According to DFT-PBEsol, an In atom occupying a Ge lattice site (site 2 of 2) in HfGe3O8 (C2/m) (1 in every 9 substituted) has a substitutional energy of 2.3 eV.
At the DFT (r2SCAN) level, an Ir atom occupying a Co lattice site in CoHf2Ge2 (Cmmm) (1 in every 6 substituted) shows a substitutional energy of -1.2 eV.
According to DFT-PBEsol, a P atom occupying a N lattice site in In4NAs3 (P-4m2) (1 in every 4 substituted) has a substitutional energy of -1.5 eV.
According to DFT-PBEsol, Na substituting for V in A15 V3Pd (Pm-3n) (1 in 24) has a substitutional energy of 2.9 eV.
According to DFT (LDA), a Te atom occupying a Br lattice site in Rb2SeBr4 (I4/mmm) (1 in every 16 substituted) (remark: doubtful: it includes the strain energy of another functional's geometry) has a substitutional energy of 2.3 eV.
At the r2SCAN+SOC level, In substituting for Sn (site 2 of 5) in Sn5Ge8Si (Cm) (1 in 15) (remark: doubtful: it includes the strain energy of another functional's geometry) shows a substitutional energy of 0.2 eV.
At the hybrid DFT (HSE06) level, In substituting for Zn in HfCu4Zn4 (I4/mmm) (1 in 12) shows a substitutional energy of 0.2 eV.
According to optB88-vdW, an Y atom occupying a Sc lattice site in LuScO3 (lutetium scandate) (P63/mmc) (1 in every 6 substituted) (remark: doubtful: it includes the strain energy of another functional's geometry) has a substitutional energy of 0.4 eV.
At the hybrid DFT (HSE06) level, a Si atom occupying a P lattice site (site 4 of 5) in Al4In4P5Sb3 (Pm) (1 in every 10 substituted) (remark: doubtful: it includes the strain energy of another functional's geometry) shows a substitutional energy of 1.8 eV.
At the BEEF-vdW level, O substituting for N (next to 6 W) in V2W3C2N3 (P3m1) (1 in 12) (remark: doubtful: it includes the strain energy of another functional's geometry) shows a substitutional energy of 0.2 eV.
At the hybrid DFT (HSE06) level, a S atom occupying an O lattice site (next to 4 Lu) in pyrochlore iridate Ir2Lu2O7 (1 in every 28 substituted) (remark: doubtful: the cells may be in different spin or electronic states, so their differences needn't come from the stated change) shows a substitutional energy of 4.7 eV.
According to r2SCAN+rVV10, a Pb atom occupying a Li lattice site in LiMnO2 (lithium manganese(III) oxide) (Fddd) (1 in every 8 substituted) has a substitutional energy of 5.2 eV.
At the hybrid DFT (HSE06) level, S substituting for O (next to 1 Ge and 2 Zr) in Zr2TiGeO8 (Cmmm) (1 in 32) shows a substitutional energy of 4.7 eV.
At the AM05 level, a Ni atom occupying a Si lattice site in Al3Fe2Si (Fd-3m) (1 in every 4 substituted) (remark: doubtful: it includes the strain energy of another functional's geometry) shows a substitutional energy of 1.3 eV.
According to hybrid DFT (HSE06), a Cl atom occupying an O lattice site in delafossite CoPtO2 (1 in every 14 substituted) (remark: doubtful: it includes the strain energy of another functional's geometry) has a substitutional energy of 4.4 eV.
According to MACE-MPA-0 (machine-learned potential), a Fe atom occupying a Rh lattice site in RhMoZrHf (F-43m) (1 in every 8 substituted) has a substitutional energy of 1.7 eV.
At the PET-OMat-S (machine-learned potential) level, an Au atom occupying a Cu lattice site in ZnCu2Sr2 (C2/m) (1 in every 14 substituted) shows a substitutional energy of -1.3 eV.
According to optB88-vdW, a Sb atom occupying a Sn lattice site in Sn2Cu (Fm-3m) (1 in every 16 substituted) (remark: doubtful: it includes the strain energy of another functional's geometry) has a substitutional energy of 0.0 eV.
At the DFT-PBEsol level, a Sr atom occupying a La lattice site in In5CoLa (P4/mmm) (1 in every 4 substituted) (remark: doubtful) shows a substitutional energy of 0.8 eV.
At the PET-OMat-S (machine-learned potential) level, Sb substituting for Se (site 2 of 3) in ZnIn2SSe3 (P1) (1 in 15) shows a substitutional energy of 1.8 eV.
At the DFT (r2SCAN) level, a Na atom occupying a Rb lattice site in MnRb2Se2 (Ibam) (1 in every 12 substituted) (remark: not the ground state) shows a substitutional energy of 0.6 eV.
At the r2SCAN+SOC level, N substituting for C in Zr3C2S (P63/mmc) (1 in 16) shows a substitutional energy of -1.3 eV.
At the DFT-PBEsol level, a Sb atom occupying a Mg lattice site in CuLaMgP2 (P3m1) (1 in every 6 substituted) shows a substitutional energy of 2.9 eV.
At the DFT-PBEsol level, a Na atom occupying a K lattice site in KFrCl2 (R-3m) (1 in every 7 substituted) shows a substitutional energy of 0.5 eV.
At the GAM level, a Sb atom occupying a S lattice site (site 4 of 7) in Zn3Cd4S7 (Imm2) (1 in every 14 substituted) (remark: doubtful: it includes the strain energy of another functional's geometry) shows a substitutional energy of 2.7 eV.
According to MS-B86bl, a Sn atom occupying a P lattice site in Ag2SrLi2P2 (R-3m) (1 in every 8 substituted) (remark: doubtful: it includes the strain energy of another functional's geometry) has a substitutional energy of 1.1 eV.
According to DFT (r2SCAN), Zn substituting for Hg in AgHg2AlSe4 (I-42m) (1 in 8) has a substitutional energy of -1.1 eV.
At the SevenNet-0 (machine-learned potential) level, Hf substituting for Ti in TiV5W2 (I4/mmm) (1 in 4) shows a substitutional energy of 0.8 eV.
According to PET-OMAD-S (machine-learned potential), Nb substituting for Si in B20 NiSi (P213) (1 in 16) has a substitutional energy of -0.1 eV.
According to r2SCAN+SOC, a Re atom occupying a Mo lattice site in MoTa7 (P4/mmm) (1 in every 4 substituted) (remark: doubtful: it includes the strain energy of another functional's geometry) has a substitutional energy of -0.7 eV.
According to hybrid DFT (HSE06), a Cd atom occupying an Au lattice site in AgAuMg2 (Fm-3m) (1 in every 16 substituted) (remark: doubtful) has a substitutional energy of 1.1 eV.
According to hybrid DFT (HSE06), a Co atom occupying a Mn lattice site in AlMnNb6 (Pm-3) (1 in every 4 substituted) has a substitutional energy of -1.3 eV.